Simulation summary

Compound	System	Theory	Remark	Result
unsupported 8-cation-layer (011) slab cleaved from ferroelectric o-Hf0.5Zr0.5O2 (Pca21)	[001] polar axis, Hf and Zr on alternating atomic planes, adsorption of 3 H2O per face plus transfer of 1 H⁺ from the positive to the negative face in each 37 Å² cell	r2SCAN+rVV10	not checked against measurements	effective coordination number in cation layer 1 (counted from the polarization's positive face) 6.4; effective coordination number in cation layer 2 (counted from the polarization's positive face) 6.9; effective coordination number in cation layer 3 (counted from the polarization's positive face) 6.8; effective coordination number in cation layer 4 (counted from the polarization's positive face) 6.8; effective coordination number in cation layer 5 (counted from the polarization's positive face) 6.8; effective coordination number in cation layer 6 (counted from the polarization's positive face) 6.8
unsupported 3-cation-layer (001) slab cleaved from ferroelectric o-ZrO2 (Pca21)	c-axis polarization, per 27 Å² cell: 1 extra F⁻ on the positive side, 1 F in place of O on the negative side	r2SCAN+rVV10	not checked against measurements	effective coordination number in cation layer 1 (counted from the polarization's positive face) 5.5; effective coordination number in cation layer 2 (counted from the polarization's positive face) 6.7; effective coordination number in cation layer 3 (counted from the polarization's positive face) 5.7
a free-standing (11-20) film of 10 cation layers cut from wurtzite (P63mc) AlN	with 1 H2O taken up on each face per 27 Å² cell	r2SCAN+rVV10	not checked against measurements	effective coordination number in cation layer 1 (counted from the surface, mean of both faces) 3.4; effective coordination number in cation layer 2 (counted from the surface, mean of both faces) 4.0; effective coordination number in cation layer 3 (counted from the surface, mean of both faces) 4.0; effective coordination number in cation layer 4 (counted from the surface, mean of both faces) 4.0; effective coordination number in cation layer 5 (counted from the surface, mean of both faces) 4.0
a free-standing (001) film of 4 cation layers cut from monoclinic (P21/c) HfO2	in-plane lattice relaxed, with areas as cut, bare	r2SCAN+rVV10	not checked against measurements; the film left that phase as it relaxed, and what it became depends on the search	effective coordination number in cation layer 1 (counted from the surface, mean of both faces) 5.1; effective coordination number in cation layer 2 (counted from the surface, mean of both faces) 6.2
freestanding (10-10)-oriented α-Al2O3 (corundum structure, R-3c) film 12 cation layers thick	orientation given for a 4.8 × 4.8 × 13.0 Å bulk cell, each surface carrying 3 adsorbed NH3 per 62 Å²	r2SCAN+rVV10	not checked against measurements	effective coordination number in cation layer 1 (counted from the surface, mean of both faces) 4.9; effective coordination number in cation layer 2 (counted from the surface, mean of both faces) 5.5; effective coordination number in cation layer 3 (counted from the surface, mean of both faces) 5.7; effective coordination number in cation layer 4 (counted from the surface, mean of both faces) 5.8; effective coordination number in cation layer 5 (counted from the surface, mean of both faces) 5.8; effective coordination number in cation layer 6 (counted from the surface, mean of both faces) 5.8
free-standing brookite TiO2(100) slab with 6 cation layers	9.2 × 5.4 × 5.1 Å cell setting, surface peroxide formed by adding 1 O per face per 28 Å² cell	r2SCAN+rVV10	not checked against measurements	effective coordination number in cation layer 1 (counted from the surface, mean of both faces) 5.3; effective coordination number in cation layer 2 (counted from the surface, mean of both faces) 5.9; effective coordination number in cation layer 3 (counted from the surface, mean of both faces) 5.8